formula; symmetry; system; functional; remark; result
HfB2; P6/mmm; Zn migration by the vacancy mechanism, on Hf's site, paired with a vacancy of Hf; r2SCAN; -; "Bader charge on Zn in the most stable configuration 0.67 e; Zn magnetic moment in the lowest-energy configuration 0 μB; ΔV_rel (ground state) -2.5 Å3; shortest Zn-B distance in the lowest-energy state 2.14 Å"
bare wurtzite ZnO(10-10); -; "surface Zn atom (bonded to 3 O, and to Br of the adsorbate; level with the adsorbate-free surface's top heavy atom; Zn-O 1.89 to 1.99 Å, Zn-adsorbate Br 2.59 Å) beside reacted HBr (split into Br (on Zn) and H (on O)), coverage 0.75 per nm²"; r2SCAN on r2SCAN+rVV10 geometries; other products may be lower; "Bader effective charge of zinc in the ground state 1.23 e; final-state Bader charge of Zn, including the core-hole charge 1.78 e"